clean W(110) surface, reaction HfCl4 → HfCl3* + Cl* at a full inhibitor layer of methanethiol (bound by MeSH → CH3S* + ½ H2; 8.1 per nm²), less one molecule per cell,, surface cell area 1.48 nm² by r²SCAN+rVV10 (remark: an unconfirmed saddle; other bonds change too; the inhibitors move aside, over an unknown barrier; the reference layer relaxed to a lower form) -> Bader charge of the reacting W atom at the transition state 0.46 e, Bader charge of the reacting Hf atom at the transition state 2.36 e, Bader charge of the reacting Cl atom at the transition state -0.66 e